At the r2SCAN level, a molecule of O₂ occupying an interstice in an amorphous oxide of Ga and Zn in the atomic ratio 5:1 (charge 0, as a triplet O2 molecule, with O bonded to no metal, and O bonded to no metal) (remark: a learned potential made the glass) shows a O-O bond length of 1.204 Å, a highest harmonic wavenumber of the defect's atoms, with the host held of 1591 cm-1 and a mean Bader charge of that O of -0.03 e.